Simulation summary

We ran r2SCAN ΔSCF on r2SCAN+rVV10 geometries on a Ta atom (bonded to 5 N, and to N of the surface) of intact adsorbed Ta(NMe2)5 on bare cubic TaN(100), distorted (coverage 0.65 per nm²) (remark: its lab check passed, but had no case like this; the thin slab distorts; the surface is metastable, as it has a lower form; partly dissociated, with a bond stretched by over 18%; the slab is probably too thin, so it may be 0.4 eV off; less sure for a transition metal in a compound) and found that its XPS chemical shift of Ta 4f7/2 from the substrate component is 0.54 eV, its Ta 4f7/2 initial-state shift vs. the substrate line is 0.47 eV and its final-state contribution to the Ta 4f7/2 core-level shift relative to the substrate peak is 0.07 eV.

When a Ta atom (bonded to 5 N) of intact adsorbed Ta(NMe2)5 on bare, unpassivated (0001) surface of the α polymorph of Al2O3 (adsorbed at an areal density of 0.73/nm²) is calculated with r2SCAN ΔSCF on r2SCAN+rVV10 geometries (remark: not checked against measurements; partly dissociated, with a bond stretched by over 18%; at best metastable, as a reacted form is lower; less sure for a transition metal in a compound), the Ta 4f7/2 CLS relative to Ta with 5 N neighbors in gaseous Ta(N(CH3)2)5 is 1.35 eV, the initial-state part of the Ta 4f7/2 shift (relative to Ta bonded to 5 N in gaseous Ta(NMe2)5) is 2.10 eV and the final-state (screening) part of the Ta 4f7/2 shift (relative to Ta bonded to 5 N in gaseous Ta(NMe2)5) is -0.75 eV.